Crystal; Space group; System; Method; Result; experimental value
monoclinic HfAl2F8; C2/m, no. 12; under biaxial strain of +2% in the (010) plane, other dimensions fixed; SevenNet-0 (machine-learned potential); "energy difference ΔE with respect to the unstrained lattice 4.860 meV per atom; average in-plane normal stress (+ tensile, − compressive) 2.652 GPa"; -
monoclinic Li3AsSSe3; Cm, no. 8; -; DFT-HSE06; computed band gap Eg 2.48 eV; -
orthorhombic MnFe6Pd; Pmm2, no. 25; -; PET-OMat-S (machine-learned potential); "modulus of rigidity (Hill average) 65.70 GPa; Young's modulus (Voigt–Reuss–Hill average) 159.5 GPa; VRH Poisson's ratio 0.214; longitudinal acoustic velocity (polycrystalline average) 4.629 km/s; shear sound speed (polycrystalline) 2.793 km/s; ΘD (elastic) 399.0 K"; -
orthorhombic Lu2S3 (lutetium sulfide); Pnma, no. 62; +2% [001] uniaxial strain; HSEsol; computed band gap Eg 1.47 eV; unstrained Lu2S3 (corundum, R-3c): band gap = 3.18 eV
rhombohedral GeHf6C6Sn; R3m, no. 160; -; LAK; computed band gap Eg 0.00 eV; -
hexagonal CaSb; P6_3/mmc, no. 194; biaxially strained by +1.5% in the (0001) plane; PET-OMat-S (machine-learned potential); "energy difference ΔE with respect to the unstrained lattice 4.306 meV per atom; average in-plane normal stress (+ tensile, − compressive) 1.271 GPa"; -
Fe3SnS2; P63/mmc; -; DFT (LDA); "N(E) within ~0.4 eV of EF 0.842 states/eV per atom; spin polarization near EF -25.92 %; modulus of rigidity (Hill average) 22.35 GPa; Young's modulus (Voigt–Reuss–Hill average) 59.58 GPa; single-crystal elastic constant C11 191.4 GPa; single-crystal elastic constant C12 135.3 GPa"; -
hexagonal Hf6SnBi2; P-62c, no. 190; -; DFT-PBEsol; "shear sound speed (polycrystalline) 1.375 km/s; ΘD (elastic) 164.7 K"; -